At the DFT-HSE06 level, a Rh-for-Hf substitution (RhHf) in baddeleyite-type hafnium(IV) oxide (spin-polarized, total moment 1 μB at charge state -2 and 0 μB at charge state -3, not the lowest-energy structure but a metastable one at charge state -3) shows an E(-3/-2) - E_VBM of 4.74 eV and an E_CBM - E(-3/-2) of 0.98 eV.